We ran r2SCAN on monoclinic Bi2Gd3CaNaTe2O13 (No. 12) and found that its volumetric mass density is 5.96 g/cm³, its energy relative to competing phases is 86 meV/atom and its E_coh is 5.08 eV per atom.

We ran r2SCAN+U on cubic VBO4 (No. 218) and found that its modulus of elasticity in shear is 13 GPa and its E-modulus is 29 GPa.

We ran r2SCAN on orthorhombic Zn2Cd3Mg7As8 (No. 25) and found that its calculated VBM–CBM gap is 0.85 eV.

We ran r2SCAN+rVV10 on monoclinic Nb2HfTe9 (No. 11) and found that its volumetric mass density is 7.47 g/cm³, its energy relative to competing phases is 45 meV/atom, its E_coh is 4.05 eV per atom and its density of states at the Fermi energy is 0.28 per eV per atom.

We ran r2SCAN on orthorhombic AgKCsPO4 (No. 62) and found that its modulus of elasticity in shear is 13 GPa and its E-modulus is 34 GPa.

When the (051) face of orthorhombic TiSb2 (No. 58) is calculated with r2SCAN+rVV10, the WF is 4.56 eV.

When Cu2C3Se2 (P21/m) is calculated with r2SCAN, the average volume per atom is 16.8 Å3/atom.

We ran r2SCAN on orthorhombic GaCdON (No. 29) and found that its magnetization M is 0.00 μB/atom.

We ran r2SCAN on tetragonal Ti4GaGe3Te4 (No. 111) and found that its formation energy from the elements is -0.61 eV per atom.

When a H interstitial in monoclinic Al7Cu16LaCa5 (No. 8) is calculated with r2SCAN, the E_bind (single H interstitial) is 0.41 eV, the excess volume of the cell with one added H atom over the pristine cell is 1.7 Å3 and the total magnetic moment of the cell with one extra H atom relative to the pristine cell is 0.00 μ_B.

We ran r2SCAN on trigonal Mo3N3H (No. 150) and found that its bulk modulus is 260 GPa.

When tetragonal WSi2 (No. 139) is calculated with MS2, the magnetization M is 0.00 μB/atom.

When tetragonal Ni4ScAs2 (No. 136) is calculated with r2SCAN, the magnetization M is 0.00 μB/atom.

We ran r2SCAN on the (107) face of tetragonal AlRe5WV3 (No. 139) and found that its surface energy σ is 3.64 J/m2.

When triclinic Rb3Ba5TiNb3O17 (No. 1) is calculated with r2SCAN, the average volume per atom is 18.2 Å3/atom.

When tetragonal CuPt4 (No. 87) is calculated with r2SCAN, the volumetric mass density is 19.17 g/cm³, the energy relative to competing phases is 32 meV/atom, the E_coh is 5.39 eV per atom and the density of states at the Fermi energy is 1.30 per eV per atom.

We ran r2SCAN on the (0001) face of trigonal Al2PbS3 (No. 164) and found that its WF is 7.55 eV.

When the (100) face of orthorhombic TiBeK2O4 (No. 29) is calculated with r2SCAN+rVV10 (remark: perhaps lowered by a distortion), the surface energy σ is 0.67 J/m2.

When substitutional P on the S site in hexagonal AlMgNd3S7 (No. 173) is calculated with the study of a defect (r2SCAN, against HSE06's band edges), the formation energy of the defect with the Fermi level at mid-gap, under growth conditions that favour it is 1.19 eV.

When the (0001) surface of Cu3Te (R-3m) is calculated with r2SCAN, the surface energy σ is 0.03 J/m2.

We ran r2SCAN on the (0001) face of hexagonal Zn2PtTa4 (No. 180) and found that its WF is 4.34 eV.

When tetragonal Al3Ni2Co3 (No. 123) is calculated with r2SCAN, the formation energy from the elements is -0.44 eV per atom.

We ran HSE06 on Li3As4O12 (C2/m) and found that its calculated min. direct gap is 1.68 eV and its calculated electronic band gap E_g with SOC included is 1.65 eV.

We ran PBEsol+U+V (U and V by linear response) on MnFeMoSb2(PO4)6 (R3) (element: Mo) and found that its maximum local magnetic moment (PBEsol+U+V) is 4.38 μ_B.